r²SCAN gives the 155Gd Mössbauer spectrum of Gd3Mg3CuAl2 (space group #189) a Gd IS (vs. SmPd3 source) of 0.36 mm/s, a quadrupolar coupling constant at the Gd nucleus of -4.44 mm/s and an electric field gradient Vzz at Gd of -10.1 ×10²¹ V/m².
r2SCAN+rVV10 gives the 155Gd Mössbauer spectrum of KGdZnSe3 (space group #63) a Gd IS (vs. SmPd3 source) of 0.52 mm/s, a quadrupolar coupling constant at the Gd nucleus of 3.36 mm/s, an electric field gradient Vzz at Gd of 7.63 ×10²¹ V/m² and a η of the EFG at Gd of 0.17.
r²SCAN gives the 155Gd Mössbauer spectrum of GdNi5 (space group #191) a Gd IS (vs. SmPd3 source) of 0.26 mm/s, a quadrupolar coupling constant at the Gd nucleus of 5.31 mm/s, an electric field gradient Vzz at Gd of 12.1 ×10²¹ V/m² and a η of the EFG at Gd of 0.00.
r²SCAN gives the 155Gd Mössbauer spectrum of RaGdCuS3 (space group Cmcm) a Gd IS (vs. SmPd3 source) of 0.54 mm/s, a quadrupolar coupling constant at the Gd nucleus of 1.91 mm/s, an electric field gradient Vzz at Gd of 4.34 ×10²¹ V/m² and a η of the EFG at Gd of 0.29.